Relaxed structures from a DFT study of these cases:
- N on O's site with added F near the interface of amorphous HfO2 on amorphous In2O3
- N on O's site near the interface of amorphous HfO2 on amorphous In2O3

They can include metastable forms and reference structures, such as a clean host or a free molecule. Learned potentials proposed many of the starting structures, and made any amorphous part.

A periodic cell (FHf40In52NO157, charge +4), relaxed in r2SCAN:
251
Lattice="11 0 0 0 11 0 0 0 26.2338" pbc="T T T"
O 7.767 3.695 0.023
O 10.94 9.42 0.017
O 9.566 6.923 0.246
Hf 7.838 8.078 0.272
O 5.881 9.437 0.312
O 10.985 4.476 0.421
Hf 5.877 5.317 0.396
In 2.076 5.449 0.359
O 4.125 6.291 0.425
O 1.135 0.8 0.631
In 9.829 0.134 0.688
O 7.79 0.943 0.767
In 4.252 8.25 1.045
O 2.734 3.557 1.125
O 2.53 9.476 1.204
In 5.904 0.265 1.528
O 6.821 6.963 1.614
O 8.652 9.451 1.552
O 3.915 1.184 1.669
In 0.752 2.808 1.654
In 0.592 8.475 1.821
In 10.214 5.652 2.031
O 9.967 1.727 2.085
In 8.074 2.81 2.116
O 1.671 6.688 2.057
O 5.561 4.612 2.247
In 2.247 0.187 2.523
O 6.223 1.997 2.679
In 4.282 3.027 2.823
O 8.497 4.763 2.778
O 0.487 4.393 3.097
O 10.194 7.476 3.109
O 4.493 7.676 3.098
O 0.527 10.039 3.248
In 6.841 5.891 3.386
In 7.984 9.165 3.443
O 6.087 10.197 3.437
O 1.405 1.863 3.521
In 2.929 6.395 3.643
In 10.285 1.187 4.164
O 8.373 2.226 4.173
O 3.344 4.5 4.358
O 3.135 10.537 4.378
O 7.83 7.451 4.526
In 6.603 1.071 4.655
O 4.588 2.157 4.719
In 4.628 9.086 4.68
In 1.332 3.665 4.845
O 8.527 10.666 4.752
In 10.205 6.893 5.059
O 2.546 7.767 5.209
In 1.323 9.591 5.21
O 6.448 5.086 5.269
O 10.501 2.881 5.611
In 8.499 3.604 5.755
O 0.805 5.651 5.825
O 0.072 0.18 5.857
In 4.953 3.846 5.988
In 3.482 1.001 6.081
O 8.991 5.634 6.162
O 6.822 2.54 6.324
O 5.3 7.992 6.304
O 10.74 8.534 6.333
O 5.566 10.955 6.335
In 7.05 6.765 6.423
O 1.983 2.494 6.537
In 9.211 10.059 6.59
O 2.794 10.123 6.815
In 2.489 6.519 6.959
In 0.064 1.735 7.393
O 4.12 5.25 7.412
O 7.823 8.582 7.417
O 4.389 2.37 7.515
In 10.551 5.059 7.549
O 9.39 3.393 7.9
In 5.713 9.389 7.865
In 6.221 1.44 7.966
O 9.467 0.476 8.054
N 2.778 9.906 8.173
O 1.466 4.891 8.344
In 2.869 3.395 8.463
O 7.178 5.807 8.473
In 0.237 8.659 8.548
O 1.437 10.398 8.607
O 10.226 6.791 8.659
O 1.914 7.483 8.676
O 3.664 10.8 8.736
O 6.735 10.791 9.116
O 1.263 2.183 9.208
In 8.337 7.505 9.169
In 5.224 5.806 9.257
O 5.128 7.969 9.273
O 6.46 2.883 9.393
In 8.265 3.893 9.629
O 9.66 9.199 9.859
In 8.653 0.094 9.978
In 1.099 6.072 10.045
O 4.05 4.206 10.091
In 2.214 0.5 10.302
O 10.102 4.71 10.438
O 9.041 2.041 10.678
In 0.081 2.862 10.86
In 5.35 2.694 11.143
O 7.643 7.605 11.067
In 4.524 8.265 11.224
O 0.414 0.77 11.334
F 2.805 9.691 11.3
O 5.284 6.23 11.429
O 2.772 7.022 11.387
O 3.449 1.684 11.458
O 0.095 7.224 11.498
O 7.282 4.217 11.552
O 1.48 4.562 11.584
In 3.507 5.144 11.992
In 9.343 8.319 11.994
O 6.563 1.361 12.221
O 8.576 10.321 12.151
In 7.153 6.096 12.441
In 8.22 2.652 12.593
In 10.648 5.385 12.646
In 1.548 7.942 12.806
O 10.291 3.371 12.925
In 10.416 0.068 12.96
O 4.598 3.573 13.042
O 5.61 8.833 12.988
In 6.706 10.573 13.182
O 9.068 6.58 13.283
In 2.961 2.236 13.409
O 10.796 9.068 13.513
O 3.139 8.747 13.761
O 1.155 0.887 14.023
O 9.283 1.443 14.112
O 3.81 5.808 14.082
O 1.602 3.724 14.265
O 7.23 3.471 14.373
O 6.303 6.224 14.367
O 0.777 6.495 14.397
O 3.986 0.86 14.581
Hf 4.662 7.686 14.64
Hf 0.047 2.564 14.738
In 2.438 10.405 14.793
Hf 5.384 4.277 14.871
O 6.954 0.296 15.184
O 8.509 8.649 15.162
Hf 10.449 8.011 15.396
Hf 2.293 5.408 15.452
O 1.217 8.996 15.743
Hf 7.944 2.164 15.766
O 9.704 3.562 15.808
O 3.591 3.803 15.901
O 5.956 8.351 15.928
O 3.263 7.087 16.203
O 9.405 6.421 16.333
Hf 7.319 6.982 16.331
Hf 4.965 0.568 16.37
O 5.903 2.546 16.376
O 3.749 9.861 16.39
O 9.282 0.788 16.603
O 0.973 1.969 16.555
O 5.891 5.357 16.59
Hf 8.152 10.048 16.602
O 10.128 9.395 17.052
O 1.599 4.884 17.278
Hf 9.378 4.701 17.431
Hf 2.428 8.562 17.372
O 8.032 3.162 17.613
O 6.38 10.741 17.561
Hf 0.037 0.627 17.733
O 3.666 1.19 17.747
Hf 2.559 3.022 17.689
O 7.775 8.355 17.771
Hf 6.25 4.016 18.008
O 0.742 7.412 18.014
O 7.674 5.647 18.237
O 1.458 10.268 18.173
O 4.367 3.543 18.519
O 10.615 4.429 18.89
O 8.597 10.327 18.906
Hf 10.171 8.586 18.981
O 1.482 1.634 19.053
O 10.043 1.61 19.166
O 3.293 8.997 19.22
Hf 6.655 9.651 19.215
Hf 1.252 5.798 19.308
Hf 2.973 0.1 19.47
O 3.184 6.227 19.517
O 5.883 7.849 19.458
O 2.146 3.869 19.627
O 9.1 7.216 19.918
O 5.04 10.729 19.948
O 6.18 4.427 20.074
Hf 0.267 2.931 20.233
Hf 7.191 6.377 20.214
O 10.601 9.956 20.368
Hf 4.147 3.673 20.524
O 0.536 7.478 20.533
Hf 4.069 7.597 20.522
Hf 8.968 0.573 20.562
O 7.28 1.796 20.699
O 3.733 1.704 20.822
O 7.26 10.243 21.132
O 0.357 4.927 21.211
O 8.486 5.11 21.279
O 2.024 10.725 21.297
O 9.642 2.465 21.479
O 5.527 6.554 21.485
Hf 5.681 0.785 21.572
Hf 9.95 6.516 21.834
Hf 0.941 9.072 21.79
Hf 7.527 3.491 21.918
O 1.172 2.449 22.042
O 3.252 4.685 21.988
O 7.844 7.571 22.02
O 2.841 8.056 22.058
O 5.439 2.864 22.188
O 9.395 0.093 22.491
O 10.094 8.475 22.653
O 4.34 10.924 22.786
Hf 2.58 1.08 22.87
Hf 1.399 4.434 23.006
Hf 8.132 9.505 22.951
O 0.781 6.489 23.179
O 6.536 4.785 23.26
Hf 10.321 1.752 23.384
Hf 6.472 6.822 23.377
O 6.87 0.348 23.6
Hf 4.519 4.371 23.637
O 8.338 2.887 23.655
O 6.229 8.859 23.666
O 4.548 6.452 23.85
O 0.927 0.57 23.911
O 3.085 2.803 23.866
O 9.351 6.194 23.85
O 1.227 9.011 23.878
Hf 2.685 7.316 24.028
O 10.902 3.618 24.057
O 2.577 5.194 24.512
Hf 5.134 10.335 24.59
Hf 10.557 7.761 24.706
O 8.706 8.909 24.82
O 3.254 0.424 24.923
O 9.433 1.134 25.107
O 3.576 8.894 25.064
Hf 7.473 1.767 25.16
In 9.378 4.6 25.19
O 6.896 6.586 25.369
O 5.038 3.832 25.53
Hf 1.778 10.195 25.518
O 5.569 1.089 25.677
O 1.33 7.239 25.673
In 3.657 2.204 25.972

A periodic cell (FHf40In52NO157, charge +4), relaxed in r2SCAN:
251
Lattice="11 0 0 0 11 0 0 0 26.2338" pbc="T T T"
O 7.655 3.632 0.057
Hf 5.97 5.164 0.347
O 4.236 6.212 0.317
Hf 7.792 8.029 0.337
In 2.18 5.486 0.388
O 9.668 7.058 0.405
O 5.799 9.295 0.405
O 10.639 4.395 0.514
O 1.027 0.818 0.606
In 9.722 0.088 0.677
O 7.661 0.868 0.746
O 2.613 3.536 1.059
In 4.041 8.099 1.11
O 2.505 9.536 1.131
In 5.739 0.213 1.518
In 0.638 2.809 1.584
O 7.277 6.463 1.565
O 8.562 9.408 1.639
O 3.799 1.205 1.699
In 0.492 8.32 1.672
O 2.09 6.929 1.957
O 9.865 1.728 2.076
In 7.938 2.628 2.055
In 9.819 5.497 2.116
O 5.46 4.574 2.2
In 2.141 0.164 2.456
O 6.076 2.025 2.687
In 4.098 3.101 2.811
O 0.59 4.491 3.038
O 4.708 7.591 3.055
O 8.419 4.334 3.213
O 10.661 7.09 3.242
O 0.556 9.942 3.162
In 6.25 6.163 3.35
O 1.293 1.811 3.463
In 7.749 9.57 3.537
O 5.735 10.254 3.51
In 1.833 6.137 3.832
O 8.157 0.702 3.964
In 10.247 0.961 4.069
O 3.171 4.462 4.337
O 7.504 7.574 4.367
In 6.214 1.114 4.631
In 4.36 8.877 4.628
O 4.333 2.155 4.733
O 9.361 9.487 4.793
In 1.21 3.465 4.866
O 2.948 10.486 4.854
In 9.64 7.457 4.995
O 2.462 7.761 5.149
O 6.31 5.155 5.199
In 1.087 9.508 5.194
O 10.194 2.782 5.287
In 8.398 3.882 5.333
O 0.947 5.535 5.745
O 0.012 0.241 5.878
In 4.79 3.907 5.913
O 6.848 2.663 6.02
O 8.958 5.818 6.031
In 3.4 1.001 6.257
O 5.159 8.034 6.338
O 5.504 0.09 6.448
In 6.899 6.777 6.388
O 10.912 8.513 6.647
O 1.785 2.406 6.671
In 9.341 10.053 6.805
In 2.54 6.564 6.984
O 7.832 8.546 7.283
In 10.768 1.84 7.379
O 4.188 5.302 7.416
In 10.557 5.339 7.373
O 4.388 2.426 7.531
O 8.837 0.791 7.82
In 6.497 1.57 7.817
O 9.571 3.567 7.793
In 5.868 9.413 7.785
O 1.498 4.964 8.269
O 7.344 5.692 8.38
F 0.411 10.918 8.381
In 2.819 3.393 8.546
O 3.085 10.946 8.477
O 10.236 6.881 8.74
O 2.024 7.626 8.682
In 0.358 8.824 8.865
N 3.922 10.12 8.939
In 8.224 7.521 9.146
O 6.578 10.894 9.146
In 5.424 5.585 9.236
O 5.747 7.799 9.175
O 6.597 2.967 9.337
O 1.236 2.254 9.457
In 8.461 3.951 9.58
O 9.413 9.308 9.623
In 8.485 0.213 9.98
In 1.008 6.043 9.962
O 4.089 4.182 10.108
O 3.877 9.968 10.162
O 10.227 4.783 10.435
In 1.982 0.598 10.507
O 9.267 2.047 10.666
O 1.055 9.819 10.721
In 5.392 2.653 11.09
In 0.164 3.05 11.115
In 5.199 8.153 11.149
O 7.727 7.645 11.167
O 3.216 7.315 11.296
O 3.562 1.598 11.384
O 5.551 6.079 11.402
O 7.492 4.301 11.493
O 0.247 7.248 11.465
O 1.621 4.766 11.642
In 9.52 8.436 11.847
In 3.636 5.367 12.002
O 8.749 10.423 12.048
O 6.696 1.292 12.054
In 1.785 8.51 12.155
O 0.909 1.415 12.447
In 8.236 2.703 12.547
In 7.388 6.083 12.58
In 10.884 5.585 12.836
O 4.574 3.646 12.997
O 10.198 3.646 13.008
O 5.682 8.899 13.032
In 2.902 2.337 13.241
In 6.963 10.528 13.222
In 10.361 0.05 13.276
O 9.265 6.869 13.369
O 0.016 9.091 13.356
O 3.067 9.094 13.633
O 9.163 1.574 14.076
O 3.879 6.031 14.11
O 1.605 3.735 14.245
O 7.11 3.453 14.297
O 6.506 6.108 14.477
O 0.67 6.375 14.635
O 3.607 1.007 14.658
Hf 0 2.649 14.716
Hf 4.47 8.082 14.747
O 8.673 9.299 14.697
Hf 5.354 4.35 14.842
In 2.179 10.45 14.935
O 6.803 0.412 15.128
O 0.441 0.583 15.072
Hf 10.336 8.041 15.143
Hf 2.323 5.486 15.473
Hf 7.869 2.222 15.74
O 9.606 3.642 15.744
O 1.138 8.78 15.711
O 6.151 8.468 15.761
O 3.56 3.869 15.902
O 3.819 9.724 16.129
O 9.158 6.519 16.25
Hf 4.872 0.621 16.261
O 3.283 7.157 16.268
O 5.851 2.581 16.386
Hf 7.114 6.859 16.407
Hf 8.036 10.053 16.466
O 9.087 0.819 16.627
O 0.811 2.417 16.675
O 5.708 5.357 16.68
O 10 9.365 16.911
O 1.672 5.041 17.339
Hf 9.328 4.765 17.375
Hf 2.22 8.491 17.387
Hf 0.015 0.738 17.473
O 6.231 10.712 17.485
O 8.005 3.231 17.59
O 3.607 1.181 17.674
Hf 2.514 3.116 17.671
O 7.773 8.364 17.725
O 1.496 10.402 17.833
Hf 6.192 3.993 18.035
O 0.61 7.462 18.142
O 7.586 5.644 18.254
O 4.336 3.483 18.564
O 10.565 4.44 18.841
Hf 9.874 8.596 18.821
O 8.464 10.332 18.868
O 1.446 1.633 19.001
O 10.023 1.526 19.103
Hf 6.548 9.653 19.137
O 3.123 9.026 19.19
Hf 2.882 0.119 19.389
Hf 1.177 5.798 19.374
O 5.811 7.823 19.36
O 3.11 6.258 19.545
O 2.084 3.866 19.645
O 9.021 7.173 19.92
O 4.942 10.69 19.928
O 6.121 4.4 20.122
Hf 0.195 2.89 20.173
Hf 7.112 6.366 20.235
O 10.507 9.848 20.256
Hf 8.915 0.53 20.493
Hf 4.077 3.623 20.543
Hf 4 7.651 20.487
O 7.205 1.746 20.669
O 0.491 7.344 20.674
O 3.654 1.658 20.828
O 7.174 10.18 21.113
O 0.258 4.837 21.241
O 1.921 10.699 21.236
O 8.417 5.068 21.276
O 9.56 2.415 21.445
O 5.452 6.618 21.463
Hf 5.619 0.718 21.556
Hf 0.827 9.037 21.732
Hf 9.888 6.459 21.841
Hf 7.445 3.451 21.881
O 1.081 2.382 22.004
O 3.179 4.651 21.994
O 7.787 7.509 22.047
O 2.765 8.053 22.039
O 5.372 2.805 22.198
O 9.344 0.021 22.434
O 10.013 8.423 22.661
Hf 2.507 1.023 22.805
O 4.275 10.862 22.777
Hf 8.077 9.444 22.932
Hf 1.336 4.348 23.015
O 6.452 4.767 23.233
O 0.705 6.391 23.236
Hf 10.252 1.674 23.336
Hf 6.374 6.802 23.385
O 6.804 0.321 23.58
Hf 4.444 4.33 23.636
O 6.161 8.838 23.649
O 8.258 2.877 23.665
O 2.98 2.763 23.826
O 4.455 6.414 23.799
O 0.847 0.5 23.859
O 9.296 6.128 23.913
O 1.132 8.939 23.854
Hf 2.595 7.266 23.97
O 10.875 3.493 24.093
O 2.52 5.138 24.531
Hf 5.018 10.232 24.59
Hf 10.491 7.696 24.718
O 8.617 8.815 24.841
O 3.161 0.397 24.883
O 3.483 8.852 25.01
O 9.318 1.062 25.073
Hf 7.357 1.666 25.099
In 9.281 4.437 25.109
O 6.83 6.59 25.366
O 5.015 3.696 25.486
Hf 1.695 10.16 25.455
O 5.462 0.966 25.692
O 1.29 7.214 25.703
In 3.557 2.159 25.931
O 10.871 9.442 26.215

A periodic cell (FHf40In52NO157, charge +2), relaxed in r2SCAN:
251
Lattice="11 0 0 0 11 0 0 0 26.2338" pbc="T T T"
O 7.698 3.723 0.003
O 10.792 9.368 -0.001
O 9.448 6.834 0.147
Hf 5.88 5.205 0.318
O 4.122 6.143 0.335
Hf 7.745 7.991 0.297
In 1.994 5.41 0.373
O 5.698 9.273 0.355
O 10.828 4.394 0.507
O 0.944 0.737 0.635
In 9.679 0.099 0.655
O 7.655 0.933 0.703
O 2.658 3.477 1.015
In 3.963 8.049 1.113
O 2.446 9.516 1.163
In 5.827 0.149 1.526
In 0.717 2.705 1.59
O 6.94 6.642 1.574
O 8.483 9.408 1.585
O 3.879 1.151 1.706
In 0.47 8.383 1.769
O 1.955 6.889 1.915
In 7.902 2.791 1.966
O 9.795 1.753 2.098
O 5.557 4.408 2.156
In 10.035 5.351 2.228
In 2.27 0.09 2.594
O 6.269 1.888 2.804
In 4.192 2.967 2.858
O 0.833 4.489 2.989
O 10.331 7.174 3.027
O 4.337 7.302 3.131
O 8.448 4.394 3.214
O 0.522 9.991 3.23
In 6.137 6.051 3.388
O 5.822 10.157 3.44
O 1.358 1.787 3.452
In 7.845 9.277 3.563
In 2.418 6.161 3.787
In 10.284 0.93 4.003
O 3.337 4.373 4.396
O 6.716 7.758 4.494
O 8.313 0.189 4.556
In 6.339 0.94 4.701
In 4.606 8.77 4.668
O 3.064 10.425 4.719
O 4.449 2.045 4.756
In 1.213 3.521 4.85
O 9.346 8.816 4.84
In 10.361 7.088 5.149
O 10.201 2.738 5.152
O 6.403 5.087 5.235
In 1.213 9.522 5.242
O 2.494 7.707 5.253
In 8.446 3.888 5.431
O 0.725 5.532 5.623
O 10.978 0.172 5.822
In 4.929 3.795 5.972
O 6.897 2.572 6.055
O 8.958 5.854 6.075
In 3.42 0.947 6.236
In 6.994 6.784 6.394
In 9.196 10.018 6.5
O 5.5 10.957 6.488
O 1.779 2.4 6.632
O 4.93 7.906 6.589
O 0.055 8.628 6.726
In 10.727 1.768 7.249
In 3.015 6.831 7.185
O 7.774 8.558 7.36
O 4.357 5.177 7.52
In 10.632 5.25 7.539
O 4.404 2.32 7.566
O 9.495 3.49 7.596
O 8.835 0.678 7.782
In 6.512 1.507 7.858
In 5.847 9.353 7.905
O 1.703 5.163 8.156
O 7.469 5.653 8.447
F 0.482 0.072 8.468
In 2.874 3.47 8.475
O 3.123 10.861 8.591
O 10.319 6.959 8.724
O 2.129 7.781 8.814
In 0.373 8.917 8.815
N 3.952 10.045 9.078
In 8.293 7.505 9.176
O 5.773 7.697 9.248
O 6.573 10.892 9.243
In 5.583 5.427 9.336
O 6.573 2.989 9.372
O 1.376 2.355 9.503
In 8.507 3.903 9.483
O 9.467 9.281 9.726
In 8.558 0.179 9.925
O 10.439 4.674 9.937
In 1.137 6.137 9.937
O 4.097 4.122 10.177
O 3.909 9.909 10.303
In 1.976 0.624 10.442
O 9.297 2.045 10.632
O 1.007 9.889 10.782
In 5.3 2.512 11.061
In 0.199 3.116 11.075
O 7.742 7.676 11.216
In 5.272 8.085 11.204
O 7.796 4.448 11.429
O 3.262 7.297 11.378
O 3.54 1.475 11.49
O 5.611 6.001 11.497
O 0.276 7.23 11.493
O 1.621 4.817 11.642
In 9.564 8.472 11.838
In 3.662 5.337 12.019
O 6.674 1.336 12.102
In 1.814 8.55 12.123
O 8.744 10.457 12.061
In 8.231 2.745 12.473
O 0.866 1.536 12.551
In 7.48 6.1 12.625
O 10.208 3.736 12.931
In 10.997 5.639 12.926
O 4.548 3.623 13.034
O 5.677 8.908 13.081
In 10.366 0.096 13.239
In 6.965 10.54 13.214
In 2.865 2.361 13.266
O 9.34 6.92 13.414
O 0.026 9.134 13.369
O 3.049 9.126 13.645
O 9.156 1.637 14.03
O 7.106 3.497 14.24
O 1.583 3.829 14.245
O 3.922 6.048 14.15
O 6.576 6.114 14.511
O 3.555 1.045 14.695
Hf 10.995 2.685 14.658
O 0.697 6.434 14.718
O 8.638 9.315 14.717
Hf 5.354 4.377 14.832
Hf 4.453 8.129 14.757
In 2.143 10.481 14.925
O 6.782 0.441 15.122
O 0.397 0.608 15.085
Hf 10.318 8.088 15.143
Hf 2.349 5.519 15.505
Hf 7.855 2.262 15.681
O 9.602 3.689 15.693
O 1.118 8.831 15.722
O 6.117 8.493 15.795
O 3.544 3.876 15.906
O 3.8 9.765 16.129
Hf 4.848 0.654 16.256
O 5.836 2.627 16.339
O 9.153 6.566 16.263
O 3.272 7.202 16.289
Hf 7.096 6.889 16.413
Hf 8.011 10.101 16.471
O 9.055 0.87 16.598
O 0.798 2.454 16.637
O 5.666 5.397 16.683
O 9.992 9.45 16.917
Hf 9.316 4.793 17.336
Hf 10.989 0.764 17.427
O 1.675 5.069 17.352
Hf 2.192 8.528 17.387
O 7.984 3.27 17.535
O 6.202 10.751 17.488
O 3.599 1.204 17.684
Hf 2.492 3.132 17.658
O 7.772 8.404 17.725
O 1.477 10.444 17.826
Hf 6.17 4.022 18.013
O 0.578 7.49 18.118
O 7.568 5.668 18.235
O 4.318 3.5 18.548
O 10.548 4.459 18.804
Hf 9.851 8.634 18.806
O 8.429 10.38 18.85
O 1.419 1.667 18.976
O 9.999 1.556 19.068
Hf 6.517 9.685 19.132
O 3.074 9.063 19.196
O 5.772 7.854 19.332
Hf 2.848 0.152 19.392
Hf 1.153 5.826 19.357
O 3.076 6.304 19.532
O 2.064 3.89 19.633
O 8.984 7.21 19.89
O 4.902 10.693 19.942
Hf 0.169 2.916 20.146
O 6.085 4.434 20.093
Hf 7.074 6.399 20.208
O 10.473 9.886 20.241
Hf 8.885 0.573 20.468
Hf 4.05 3.634 20.527
Hf 3.961 7.694 20.483
O 7.16 1.768 20.637
O 0.46 7.386 20.638
O 3.615 1.678 20.813
O 7.143 10.214 21.089
O 0.229 4.871 21.196
O 8.386 5.096 21.215
O 1.873 10.735 21.236
O 9.529 2.455 21.398
O 5.402 6.645 21.434
Hf 5.583 0.736 21.57
Hf 0.79 9.065 21.722
Hf 7.412 3.48 21.84
Hf 9.846 6.488 21.79
O 1.034 2.418 22.004
O 3.141 4.663 21.971
O 7.728 7.552 21.995
O 2.725 8.08 22.036
O 5.338 2.82 22.169
O 9.308 0.068 22.409
O 9.967 8.461 22.621
Hf 2.451 1.04 22.829
O 4.222 10.897 22.789
Hf 8.03 9.488 22.906
Hf 1.283 4.382 22.986
O 6.401 4.798 23.153
O 0.664 6.421 23.184
Hf 10.189 1.742 23.323
Hf 6.333 6.824 23.343
O 6.765 0.33 23.543
O 8.194 2.85 23.589
Hf 4.404 4.346 23.61
O 6.096 8.857 23.607
O 2.979 2.762 23.814
O 9.229 6.167 23.787
O 4.41 6.429 23.793
O 1.082 8.984 23.845
O 0.79 0.559 23.885
Hf 2.535 7.274 23.975
O 10.78 3.587 24.062
O 2.47 5.139 24.503
Hf 4.962 10.214 24.607
Hf 10.421 7.73 24.669
O 8.55 8.865 24.799
O 3.108 0.388 24.915
O 9.28 1.078 25.041
Hf 7.329 1.703 25.048
O 3.413 8.844 25.027
In 9.325 4.665 25.216
O 6.773 6.573 25.315
O 5.069 3.681 25.42
Hf 1.623 10.173 25.491
O 1.201 7.185 25.646
O 5.457 0.949 25.669
In 3.617 2.147 25.926

A periodic cell (FHf40In52NO157, charge +5, net moment 1 μB), relaxed in r2SCAN:
251
Lattice="11 0 0 0 11 0 0 0 26.2338" pbc="T T T"
O 10.96 9.433 0.001
O 7.785 3.74 0.051
O 9.584 6.923 0.234
Hf 7.832 8.088 0.242
In 2.085 5.444 0.345
O 5.919 9.426 0.308
O 0 4.478 0.423
Hf 5.925 5.282 0.387
O 4.152 6.255 0.406
O 1.167 0.794 0.64
In 9.858 0.153 0.672
O 7.827 1.007 0.805
In 4.256 8.231 0.951
O 2.763 3.538 1.101
O 2.544 9.45 1.187
In 5.976 0.24 1.546
O 8.674 9.476 1.487
In 0.798 2.785 1.635
O 6.929 6.907 1.606
O 3.966 1.133 1.659
In 0.607 8.438 1.772
In 10.187 5.65 2.032
O 10.033 1.71 2.124
O 1.69 6.667 2.062
In 8.109 2.763 2.191
O 5.565 4.602 2.232
In 2.339 0.135 2.515
O 6.192 2.016 2.696
In 4.25 3.017 2.799
O 8.54 4.698 2.909
O 0.475 4.365 3.04
O 4.545 7.667 3.018
O 10.204 7.484 3.133
O 0.616 10.04 3.22
In 6.86 5.879 3.379
In 8.233 9.092 3.418
O 1.589 1.85 3.545
O 6.28 10.183 3.48
In 3.008 6.388 3.604
In 10.479 1.021 4.119
O 8.332 2.026 4.227
O 3.327 4.471 4.299
O 3.226 10.396 4.491
O 7.9 7.431 4.592
In 4.803 9.007 4.593
O 9.128 10.475 4.641
In 6.498 1.106 4.655
O 4.485 2.067 4.744
In 1.225 3.793 4.827
In 10.094 6.864 5.144
In 1.313 9.388 5.127
O 6.303 5.144 5.205
O 2.58 7.675 5.241
O 10.52 2.642 5.472
In 8.521 3.456 5.727
In 2.932 1.123 5.814
In 4.862 3.837 5.893
O 0.685 5.628 5.91
O 0.966 0.279 5.961
O 8.957 5.471 6.243
O 10.62 8.633 6.221
O 5.407 7.986 6.261
O 6.636 2.655 6.357
O 6.609 10.789 6.393
In 7.06 6.622 6.46
O 1.925 2.867 6.57
In 8.695 10.028 6.577
In 2.402 6.477 7.011
In 0.063 1.697 7.358
O 4.076 5.083 7.416
O 3.636 9.873 7.527
O 4.03 1.71 7.605
O 7.875 8.332 7.56
O 9.38 3.116 7.75
In 10.494 4.968 7.768
In 6.068 1.337 7.921
In 5.901 9.207 7.918
O 9.91 10.958 8.03
In 0.048 8.925 8.343
In 2.853 3.363 8.445
O 1.517 5.04 8.46
O 7.202 5.645 8.501
O 1.85 7.846 8.504
O 10.343 6.902 8.584
N 3.122 10.209 8.603
O 1.891 10.563 8.635
O 6.803 10.737 9.122
O 1.188 2.188 9.207
In 5.239 5.577 9.25
O 5.123 7.75 9.189
O 6.154 2.895 9.264
In 8.458 7.258 9.302
In 8.063 3.724 9.427
O 3.784 10.331 9.658
O 9.892 4.686 9.938
In 8.733 -0.001 10.002
In 1.152 6.423 9.997
O 9.673 9.108 9.998
O 3.922 4.128 10.127
O 8.853 2.02 10.506
In 1.952 0.655 10.595
In 10.907 3.043 10.752
O 7.556 7.543 11.103
In 5.247 2.662 11.166
In 4.822 8.098 11.178
O 0.057 0.954 11.305
O 2.835 7.178 11.333
O 7.193 4.108 11.434
O 5.279 6.059 11.413
O 1.342 4.72 11.481
O 3.342 1.681 11.638
O 0.056 7.181 11.602
F 1.656 9.822 11.582
In 3.392 5.181 11.959
In 9.268 8.272 12.092
O 6.479 1.343 12.212
O 8.535 10.295 12.205
In 7.17 5.923 12.435
In 8.168 2.604 12.503
O 10.186 3.444 12.806
In 1.542 8.061 12.783
In 10.785 5.429 12.867
In 10.394 0.028 12.993
O 4.552 3.638 13.027
O 5.623 8.819 12.964
In 6.672 10.582 13.201
O 9.024 6.479 13.278
In 2.95 2.367 13.594
O 10.724 9.052 13.596
O 3.159 8.823 13.743
O 1.139 0.94 13.981
O 3.738 5.861 14.039
O 9.249 1.488 14.063
O 1.446 3.871 14.204
O 7.196 3.495 14.304
O 6.26 6.224 14.32
O 0.776 6.576 14.478
O 3.993 0.895 14.602
Hf 4.637 7.703 14.612
Hf 10.973 2.592 14.684
Hf 5.378 4.308 14.841
In 2.446 10.464 14.78
O 6.939 0.329 15.184
O 8.505 8.661 15.196
Hf 2.284 5.471 15.468
Hf 10.47 8.074 15.483
Hf 7.912 2.209 15.728
O 9.664 3.615 15.759
O 3.508 3.766 15.782
O 1.229 9.093 15.761
O 5.943 8.387 15.877
O 3.26 7.135 16.197
O 5.877 2.601 16.34
O 9.396 6.453 16.342
Hf 7.313 7.035 16.314
Hf 4.958 0.602 16.392
O 3.744 9.914 16.413
O 0.937 2.016 16.495
O 9.268 0.84 16.563
O 5.849 5.398 16.562
Hf 8.139 10.095 16.606
O 10.124 9.472 17.073
O 1.628 4.926 17.291
Hf 9.354 4.731 17.417
Hf 2.434 8.618 17.377
O 8.006 3.195 17.577
O 6.383 10.787 17.568
Hf 0.021 0.664 17.704
Hf 2.527 3.042 17.682
O 3.66 1.237 17.756
O 7.743 8.394 17.759
Hf 6.226 4.062 17.981
O 0.722 7.453 17.972
O 7.651 5.682 18.212
O 1.438 10.304 18.194
O 4.331 3.614 18.472
O 10.61 4.453 18.859
O 8.592 10.355 18.904
O 1.465 1.68 19.011
Hf 10.18 8.628 18.996
O 10.034 1.634 19.151
O 3.287 9.036 19.227
Hf 6.648 9.683 19.219
Hf 1.244 5.829 19.289
Hf 2.965 0.136 19.472
O 3.172 6.261 19.504
O 5.874 7.883 19.453
O 2.131 3.899 19.626
O 9.095 7.247 19.899
O 5.035 10.768 19.937
O 6.162 4.457 20.045
Hf 0.253 2.965 20.221
Hf 7.184 6.404 20.196
O 10.592 9.99 20.387
Hf 4.135 3.712 20.495
O 0.534 7.516 20.508
Hf 4.066 7.622 20.515
Hf 8.967 0.601 20.56
O 7.282 1.825 20.692
O 3.725 1.742 20.806
O 7.257 10.273 21.131
O 0.344 4.958 21.194
O 8.478 5.135 21.256
O 2.019 10.758 21.291
O 9.639 2.493 21.474
O 5.525 6.575 21.47
Hf 5.678 0.824 21.558
Hf 9.942 6.542 21.82
Hf 0.945 9.098 21.786
Hf 7.53 3.516 21.916
O 1.167 2.472 22.03
O 3.251 4.709 21.973
O 7.846 7.595 22.006
O 2.84 8.082 22.049
O 5.438 2.898 22.167
O 9.394 0.124 22.494
O 10.1 8.497 22.643
O 4.348 10.953 22.775
Hf 2.582 1.108 22.862
Hf 8.14 9.528 22.943
Hf 1.398 4.457 22.988
O 6.54 4.811 23.247
O 0.788 6.513 23.165
Hf 10.324 1.778 23.379
Hf 6.47 6.843 23.36
O 6.876 0.382 23.603
Hf 4.524 4.388 23.619
O 8.339 2.915 23.658
O 6.243 8.882 23.66
O 9.357 6.212 23.834
O 4.546 6.472 23.827
O 0.934 0.596 23.914
O 3.099 2.819 23.854
O 1.237 9.03 23.87
O 10.908 3.643 24.047
Hf 2.688 7.328 24.011
O 2.58 5.206 24.496
Hf 5.158 10.364 24.57
Hf 10.567 7.776 24.692
O 8.724 8.916 24.805
O 3.275 0.437 24.913
O 9.436 1.166 25.111
O 3.595 8.905 25.051
Hf 7.484 1.811 25.176
In 9.397 4.631 25.194
O 6.88 6.608 25.354
O 5.084 3.81 25.495
Hf 1.794 10.212 25.504
O 5.606 1.078 25.701
O 1.345 7.252 25.672
In 3.703 2.199 25.958
